Computed values

Crystal	Space group	Case	Functional	Work function [eV]	measured
HfMoN2	P-6m2	(11-20) surface, 7.3 Å film	DFT-PBEsol	4.09	-
C54 TiSi2	Fddd	(001) surface, 6.4 Å film	WC	3.84	TiSi2 (Fddd): work function = 4.1 eV